DFT results

RPBE on rescaled r2SCAN geometries run on Mo3Al (Pm-3n, cubic), freestanding [100]-oriented nanowire, 0.56 nm in diameter,, 8 atoms per repeat, as Al2Mo6 finished: density of states at the Fermi level = 0.759 states/(eV atom)
r2SCAN+rVV10 run on Ta(Hf) substitutional point defect at the 180° domain wall with (100) wall plane in FE orthorhombic Pca2_1 HfO2, with the tetragonal pattern reversed and the polar layers in register, charge +1, defect at (0, 0, 0) of the non-polar parent's cell, one defect per 51 Å² of wall (remark: not checked against measurements; uncorrected for its images' field, which can attract the wall) finished: defect-to-DW binding energy (positive means attraction) = 0.073 eV, absolute difference in defect energy between the two domains = 0.002 eV